DFT results

r²SCAN+rVV10 gives cerium-doped Hf0.5Zr0.5O2 in the polar Pca2_1 phase, Ce on 12.5% of cation sites ((001) film at +2% biaxial strain, one quasi-random Hf14Zr14Ce4O64 cell) an average Bader charge per Ce atom of 2.42 e, an average Bader charge per Hf atom of 2.73 e, an average Bader charge per Zr atom of 2.69 e and an average Bader charge per O atom of -1.34 e.
LAK on r²SCAN geometries gives a Ga atom (bonded to 5 O; 3.29 Å from the defect) at interstitial H (charge +1; as a hydroxyl; nearest metals Zn at 2.2 Å, Ga at 2.3 Å, In at 2.4 Å, In at 2.6 Å and Zn at 2.7 Å) in InGaZnO4 with an amorphous structure (remark: such values missed their lab check; a learned potential made the glass) a NQCC C_Q for Ga-71 of -19.7 MHz.
r²SCAN with spin–orbit coupling gives Lu4Ni13C4 (space group Cmmm) (r2SCAN structure, axes c < a < b) a Sharvin conductance per unit area through the (111) plane of 0.274 ×10¹⁵ S/m².
ωB97M-V//ωB97X-D3(BJ) gives the gas-phase dissociation BCl2(OH2)⁺ → BCl(OH2)⁺ + Cl (remark: not checked against measurements) a D(0 K) of 5.46 eV.
LDA on r²SCAN+rVV10 geometries predicts that an unsupported 5-cation-layer ZrO2 (-101) slab cleaved from the monoclinic P21/c phase (bare) (remark: not checked against measurements) has a specific surface energy (mean of both faces) of 1.5 J m-2, an E_rel (reference: bulk monoclinic P21/c) of 671.9 meV per cation and an absolute value of the vacuum-level discontinuity across the film of 0.00 eV.
PBEsol predicts that the band of the O-C stretch of CH3 bonded to O (the lower in wavenumber of 2 such; 2 modes per cell) at the reacting site after the step O-H* + Hf(OMe)4 → O-Hf(OMe)3* + MeOH on hydroxylated monoclinic HfO2(-111), with 2.3 terminal OH and 2.3 bridging OH per nm² (1.3 nm² cell) (remark: the product may have lower forms) has a mean length of the bonds involved in the stretch of 1.427 angstrom.
r²SCAN predicts that cerium-doped Hf0.5Zr0.5O2 in the polar Pca2_1 phase, Ce on 6.25% of cation sites ((111) film at +1% biaxial strain, one quasi-random Hf15Zr15Ce2O64 cell, uniform polarization reversal with the polar and spacer layers swapping roles) (remark: not checked against measurements) has a ΔE(reversed − initial), same dopant site occupancy of 0.0 meV per formula unit and a Psp (half the switching charge along c) of 47.0 μC/cm².
LDA on r²SCAN+rVV10 geometries gives K in place of Pb at the 180° domain wall on (100) in tetragonal PbTiO3 (with a and b clamped to SrTiO3, charge -1, defect at (0, 0, 0) of the non-polar parent's cell, one defect per 65 Å² of wall, wall moving held flat) (remark: not checked against measurements; may not be converged with the cell's length) a pristine-wall migration barrier for the same area of wall of 0.360 eV.
LAK on r²SCAN geometries gives Bi-substituted 3C-SiC (F-43m) at a doping level of 3.0×10²¹ atoms/cm³ (6.25% of Si lattice positions) (periodic array of neutral dopants, at the undoped r2SCAN lattice, no spin-orbit coupling) (remark: the same calculation in HSE06 missed its lab check) an EF relative to the VB edge of 2.979 eV, an electron effective mass from the plasma frequency of 0.427 m₀ and a plasma energy Ep without background dielectric screening of 3.12 eV.
PBE0-D3(BJ)//ωB97X-D3(BJ) predicts that the gas-phase dissociation BMeI2 → BI2 + CH3 (remark: not checked against measurements) has a BDE(0 K) of 4.27 eV.
ωB97X-D3(BJ) predicts that gaseous Se(SiMe3)Cl⁺ (doublet, cation of: chloro(trimethylsilyl)selenium) has a Se partial atomic charge (Hirshfeld) of 0.41 e, a Hirshfeld charge on the trimethylsilyl ligand of 0.47 e, a Cl partial atomic charge (Hirshfeld) of 0.13 e, a Hirshfeld atomic spin population of selenium of 0.76, a Hirshfeld spin population on the trimethylsilyl ligand of 0.05 and a Hirshfeld atomic spin population of chlorine of 0.18.
r²SCAN+rVV10 gives Gd-doped layered hexagonal AlN (33.3% of cation sites, layers held flat) (clamped to the wurtzite phase's (0001) plane at +1% biaxial strain, one quasi-random Al32Gd16N48 cell) a volume per cation of 24.69 Å³, an axial ratio c/a of 1.472 and an in-plane film stress, averaged over the two in-plane directions (tensile > 0) of -13.0 GPa.
transition-state theory on rev-vdW-DF2//r²SCAN+rVV10 predicts that MoCl5 adsorbed on a full inhibitor layer of acetylacetone (enol) (bound by Hacac → C5H7O2* + H*; 2.6 per nm²) on bare C54 TiSi2(001) surface (1.57 nm² cell, gas at 10 Pa) (remark: not checked against measurements; each molecule is taken to wait as the bound ion; the adsorbed precursor is ionized, so this holds only at about one per cell; the slab has a lower form; with estimated vibrations) has a log10 of the fractional coverage of physisorbed or chemisorbed intact molecules in equilibrium with the gas at 400 °C, not counting reactions of -0.1.
CCSD(T)//ωB97X-D3(BJ) predicts that the gas-phase dissociation Zr(vinyl)Cl3 → Zr(vinyl)Cl2 + Cl (remark: not checked against measurements) has a BDE(0 K) of 4.90 eV.
ωB97M-V//ωB97X-D3(BJ) gives the gas-phase reaction WCl5 + Si(NH2)4 → W(NH2)Cl4 + SiCl(NH2)3 (second reactant: a molecular model of an amino group; surface modeled: silicon nitride) (remark: not checked against measurements; another of the model's groups binds in the highest saddle, which may lie too low; strong spin-orbit coupling is left out) an enthalpy of the doublet transition state relative to the separated reactants at 298 K of -29.4 kJ/mol.
r²SCAN gives Ru at the Σ11 (113)[1-10] symmetric tilt grain boundary of fcc Cu (one solute atom per 0.85 nm²) (remark: not checked against measurements) a ΔE_seg,FS from substitutional bulk Cu, minimum-energy site on either fracture surface, negative if bound of 0.02 eV.